{"compound": "TiN(100) (clean surface)", "system": "(1-ethyl-1,4-cyclohexadiene)(ethylbenzene)ruthenium adsorbed on a full inhibitor layer of trimethoxy(propyl)silane (bound by Si(nPr)(OMe)3 → SiC5H13O2* + CH3O*; 1.7 per nm²), less one molecule per cell,, 1.78 nm² cell, gas at 10 Pa", "method": "transition-state theory on r2SCAN+rVV10", "remark": "not checked against measurements; with estimated vibrations", "log10 θ_eq of the intact molecule at 250 °C, neglecting reactions": -4.6}
{"compound": "amorphous SiO2 with 4.1 OH per 100 Å² of surface", "system": "2,2,6,6-tetramethyl-3,5-heptanedione (enol) adsorbed, 1.45 nm² cell, gas at 10 Pa", "method": "transition-state theory on optB88-vdW//r2SCAN+rVV10", "remark": "not checked against measurements; one patch of a glass that a learned potential made; the slab has a lower form", "log10 θ_eq of the intact molecule at 250 °C, neglecting reactions": -0.8}
{"compound": "amorphous Si3N4 with 4.3 NH2 and 4.3 NH per nm²", "system": "MoO2Cl2 adsorbed on a full inhibitor layer of methanesulfonic acid (bound by MeSO3H + NH2* → CH3SO3* + NH3; 3.4 per nm²), less one molecule per cell,, 1.16 nm² cell, gas at 10 Pa", "method": "transition-state theory on rev-vdW-DF2//r2SCAN+rVV10", "remark": "not checked against measurements; one patch of a glass that a learned potential made; the slab has a lower form; with estimated vibrations", "log10 θ_eq of the intact molecule at 400 °C, neglecting reactions": -7.2}
{"compound": "bare W(110)", "system": "bis(tert-butylimido)bis(dimethylamido)molybdenum adsorbed on a full inhibitor layer of (dimethylamino)trimethylsilane (bound by SiMe3(NMe2) → SiC5H14N* + ½ H2; 2.0 per nm²), 1.48 nm² cell, gas at 10 Pa", "method": "transition-state theory on rev-vdW-DF2//r2SCAN+rVV10", "remark": "not checked against measurements; its electronic state is in doubt; with estimated vibrations", "log10 θ_eq of the intact molecule at 250 °C, neglecting reactions": -11.0}
{"compound": "amorphous Al2O3 with 7.2 OH per nm²", "system": "MoO2Cl2 adsorbed on a full inhibitor layer of dichlorodimethylsilane (bound by SiMe2Cl2 + H* → SiC2H6Cl* + HCl; 3.6 per nm²), 1.11 nm² cell, gas at 10 Pa", "method": "transition-state theory on HSE06-D3(BJ)//r2SCAN+rVV10", "remark": "not checked against measurements; one patch of a glass that a learned potential made; the slab has a lower form; with estimated vibrations", "log10 θ_eq of the intact molecule at 400 °C, neglecting reactions": -9.3}
{"compound": "Ru(0001) (clean surface)", "system": "tris(dimethylamino)silane adsorbed on a full inhibitor layer of aniline (bound by aniline → C6H6N* + ½ H2; 1.9 per nm²), 1.57 nm² cell, gas at 10 Pa", "method": "transition-state theory on r2SCAN+rVV10", "remark": "not checked against measurements; with estimated vibrations", "log10 θ_eq of the intact molecule at 250 °C, neglecting reactions": -5.7}
{"compound": "amorphous HfO2 with 6.7 OH per nm²", "system": "dichlorobis(cyclopentadienyl)hafnium adsorbed on a full inhibitor layer of acetylacetone (enol) (bound by Hacac + OH* → C5H7O2* + H2O; 3.3 per nm²), 1.19 nm² cell, gas at 10 Pa", "method": "transition-state theory on rev-vdW-DF2//r2SCAN+rVV10", "remark": "not checked against measurements; one patch of a glass that a learned potential made; with estimated vibrations", "log10 θ_eq of the intact molecule at 250 °C, neglecting reactions": -8.7}
{"compound": "Cu(111) (clean surface)", "system": "bis(ethylcyclopentadienyl)ruthenium adsorbed on a full inhibitor layer of hexafluoroacetylacetone (enol) (bound by Hhfac → C5HO2F6* + ½ H2; 2.7 per nm²), 1.48 nm² cell, gas at 10 Pa", "method": "transition-state theory on optB88-vdW//r2SCAN+rVV10", "remark": "not checked against measurements; the inhibitors move aside, over an unknown barrier; with estimated vibrations", "log10 θ_eq of the intact molecule at 250 °C, neglecting reactions": -7.7}
{"compound": "Si(100)-(2×1), with one H on each dimer atom, carrying the product of Mo(CO)6 → Mo(CO)5* + CO", "system": "H2 adsorbed, 1.18 nm² cell, gas at 10 Pa", "method": "transition-state theory on rev-vdW-DF2//r2SCAN+rVV10", "remark": "not checked against measurements", "log10 θ_eq of the intact molecule at 250 °C, neglecting reactions": -7.0}